First-principles data

Within r2SCAN+SOC, orthorhombic V2Rh3 (Immm) is found to have a formation energy per atom of -0.4 eV/atom.
Within r2SCAN+rVV10, monoclinic VPtS4 (C2/m) is found to have a N(E) within ~0.4 eV of EF of 0.308 states/eV per atom, a spin polarization P close to the Fermi level of 58.72 % and a maximum spin magnetic moment on a single atom of 1.162 Bohr magnetons.
Within PBEsol+DMFT, cubic MgCo (Fd-3m) is found to have a largest long-lived d-shell local moment in the paramagnetic state of 0.583 Bohr magnetons and a largest instantaneous d-shell moment m_inst of 1.496 Bohr magnetons.
Within DFT-r2SCAN, BaSbAs (P21/m) is found to have a cell length a of 4.632 Å, a cell parameter along the b axis of 4.366 Å, a length of lattice vector c of 9.991 Å, a D_calc of 5.603 g/cm³, an average nearest-neighbor distance of 2.957 Å and a β (conventional cell) of 101.6 °.
Ni substituting for Ta in wolframite-type ScTaO4 (P2/c) (1 in 4) was studied in HLE16 (remark: doubtful: the moment doesn't fit the electron count, so bands are partly filled on this k-mesh), where its calculated largest Eg near the Fermi energy equals 1.240 eV and its calculated HOMO-LUMO energy gap ΔEHL equals 0.000 eV.
Within DFT-HSE06, a neutral H interstitial in BeCdHgTe3 (Cm) (36-atom cell) is found to have a calculated largest Eg near the Fermi energy of 1.202 eV and a calculated HOMO-LUMO energy gap ΔEHL of 0.000 eV.
monoclinic Mg3CdZn4O8 (C2) was studied in DFT (LDA) (remark: doubtful: it includes the strain energy of another functional's geometry), where its formation energy per atom equals -2.1 eV/atom.
Within TM, V4AlB5 (Amm2) (remark: doubtful: it includes the strain energy of another functional's geometry) is found to have a formation energy per atom of -0.7 eV/atom.
trigonal Li3LaAs2 (P-3m1) was studied in DFT-HSE06, where its calculated E_gap equals 0.8 eV.
Within DFT-PBEsol, a neutral missing Ba atom (VBa) in tetragonal Ba2Pt3PdGe4 (P-4m2) (supercell of 30 atoms) is found to have a N(E) within ~0.4 eV of EF of 0.538 states/eV per atom.
the (010) monoclinic Al5NAs4 surface (Cm) (thickness t = 7.7 Å) was studied in vdW-DF3-opt2, where its electron affinity (EA) equals 4.2 eV.
Ga substituting for Cd (site 2 of 3) in Cd3PI3 (Pm) (1 in 12) was studied in DFT-r2SCAN, where its net magnetic moment of the simulation cell (spin only) equals 1 Bohr magnetons and its maximum spin magnetic moment on a single atom equals 0.246 Bohr magnetons.
Within DFT-PBEsol, the (100) orthorhombic BaSrSi surface (Pnma) (thickness t = 16.8 Å) is found to have an electron affinity (EA) of 1.8 eV.
the (100) monoclinic Ni2Ge3O8 surface (C2/m) (thickness t = 14.1 Å) was studied in DFT-PBEsol, where its specific surface energy equals 0.5 J m-2.
the (110) monoclinic In5S7 surface (C2/m) (thickness t = 7.2 Å) was studied in DFT-PBEsol, where its electron affinity (EA) equals 4.9 eV.
Within optPBE-vdW, the (10-10) hexagonal La2RuIr3 surface (P6_3/mmc) (thickness t = 14.1 Å) (remark: doubtful: it includes the strain energy of another functional's geometry) is found to have a specific surface energy of 1.7 J m-2.
Within PET-MAD-S 1.6 (machine-learned potential), Ag replacing Zn (AgZn) in tetragonal Pt2PdZn4 (I4/mmm) (1/16 substitution) is found to have an energy of substitution of 0.9 eV.
the (10-10) hexagonal Sc2RhGa3 surface (P6_3/mmc) (thickness t = 9.1 Å) was studied in HSE12s, where its work function equals 3.6 eV.
Within DFT-r2SCAN, the (11-20) hexagonal CaLaPd4Ga2 surface (P-6m2) (thickness t = 6.5 Å) is found to have a specific surface energy of 1.1 J m-2.
Within DFT-HSE06, monoclinic Ta6WC7 (C2/m) is found to have a calculated E_gap of 0.0 eV.
the (100) tetragonal Y2Zn2Al surface (P4/mbm) (thickness t = 10.4 Å) was studied in DFT-PBEsol, where its work function equals 3.1 eV.
As substituting for S in Cu2CdGeS2Te2 (Fmm2) (1 in 8) was studied in DFT-PBEsol, where its energy of substitution equals 1.0 eV.
A neutral Sn-on-Pb antisite (SnPb) (site 1 of 4) in orthorhombic Pb5Sn3S8 (Pmm2) (supercell of 32 atoms) was studied in DFT-r2SCAN (remark: doubtful: the cells may differ in a second way, such as a distortion that only some of them made, so their differences needn't come from the stated change), where its maximum atomic displacement in the host lattice equals 0.252 Å.
Within r2SCAN+rVV10, Zn replacing Au (ZnAu) in tetragonal Au2AgIn2Sn (P-4m2) (1/8 substitution) is found to have an energy of substitution of 0.6 eV.
S replacing O (SO) (site 2 of 2) in hexagonal BaFeO3 (1/18 substitution) was studied in DFT-r2SCAN, where its N(E) within ~0.4 eV of EF equals 0.247 states/eV per atom, its spin polarization P close to the Fermi level equals -83.66 %, its net magnetic moment of the simulation cell (spin only) equals 20 Bohr magnetons and its maximum spin magnetic moment on a single atom equals 3.777 Bohr magnetons.
triclinic CuV2O6 (P-1) was studied in DFT-r2SCAN, where its volume per atom equals 12 Å³ per atom.
Within GW (G₀W₀@r2SCAN), monoclinic ordered In0.6Al0.4Sb (Cm) is found to have a calculated largest Eg near the Fermi energy of 1.102 eV and a calculated HOMO-LUMO energy gap ΔEHL of 1.102 eV.
Within DFT-r2SCAN, monoclinic ZrTi2Nb6 (C2/m) is found to have a cell length a of 9.969 Å, a cell parameter along the b axis of 4.659 Å, a length of lattice vector c of 7.307 Å, a D_calc of 7.495 g/cm³, an average nearest-neighbor distance of 2.793 Å and a β (conventional cell) of 103.6 °.
Pd replacing Co (PdCo) in tetragonal Ir2CoPt (P4mm) (1/8 substitution) was studied in AM05, where its N(E) within ~0.4 eV of EF equals 1.192 states/eV per atom, its spin polarization P close to the Fermi level equals -13.76 %, its net magnetic moment of the simulation cell (spin only) equals 10.19 Bohr magnetons and its maximum spin magnetic moment on a single atom equals 1.501 Bohr magnetons.
A film, in (110) orientation, of PtZnIn (~11 Å thick) was studied in HISS (remark: doubtful), where its N(E) within ~0.2 eV of EF equals 0.358 states/eV per atom.
orthorhombic YGa4 (Imma) was studied in DFT-HSE06 (remark: doubtful), where its N(E) within ~0.2 eV of EF equals 0.268 states/eV per atom.
the (100) tetragonal CaRu2GeAs surface (I4mm) (thickness t = 8.4 Å) was studied in r2SCAN+rVV10 (remark: doubtful: it includes the strain energy of another functional's geometry), where its specific surface energy equals 1.9 J m-2.